Task: estimate the hybrid DFT (HSE06) result for PbRuTeO6 in P312 (remark: without LO-TO splitting).
Answer: highest optical phonon frequency at Γ 678 cm-1

Task: estimate the DFT (r2SCAN) result for Mo<sub>2</sub>Si in I4/mcm (sheared by +3.6% between the [100] and [001] axes) (remark: without LO-TO splitting).
Answer: highest optical phonon frequency at Γ 477 cm-1

Task: estimate the DFT (r2SCAN) result for Ag<sub>7</sub>Co in I4/mmm (remark: not the ground state; without LO-TO splitting).
Answer: highest optical phonon frequency at Γ 177 cm-1

Task: estimate the DFT (PBEsol) result for SnSr<sub>6</sub>SiNF in F-43m (remark: without LO-TO splitting).
Answer: highest optical phonon frequency at Γ 393 cm-1